amorphous InGaZnO4, O atom (bonded to 1 In, 1 Ga and 2 Zn; 2.34 Å from the defect) at interstitial H (charge -1; as H on metal; nearest metals Zn at 1.6 Å, Zn at 1.8 Å, Ga at 2.6 Å, Zn at 2.7 Å and In at 3.2 Å) / r2SCAN (remark: not checked against measurements; a learned potential made the glass; usually not the lowest form at this charge; without the cell's charged background, about 0.2 eV higher per unit of positive charge; with the core hole its sign may differ) / initial-state O 1s binding-energy shift (relative to its element's mean in the defect-free film) -0.04 eV / initial-state O 1s binding-energy shift (relative to the same atom without the defect) -0.20 eV
a-In–Ga–Zn–O with cation ratio In:Ga:Zn = 2:3:1, O atom (bonded to 2 In and 2 Ga; 2.73 Å from the defect) at interstitial H (charge -1; as H on metal; nearest metals In at 1.8 Å, In at 2.1 Å, Ga at 2.9 Å, In at 3.0 Å and Ga at 3.4 Å) / r2SCAN (remark: not checked against measurements; a learned potential made the glass; usually not the lowest form at this charge; without the cell's charged background, about 0.2 eV higher per unit of positive charge; with the core hole its sign may differ) / initial-state O 1s binding-energy shift (relative to its element's mean in the defect-free film) -0.52 eV / initial-state O 1s binding-energy shift (relative to the same atom without the defect) -0.28 eV